Calculated properties

Crystal; Space group; Functional; Energy above competing phases [meV/atom]
Th3Si(P2O7)4; P1; DFT-r2SCAN; 34
CaTa2O6 (calcium metatantalate); P-3; DFT-r2SCAN; 46
cesium nickel telluride Cs2NiTe4; Cmcm; r2SCAN+rVV10; 80
NaNO3; Cc; DFT-r2SCAN; 28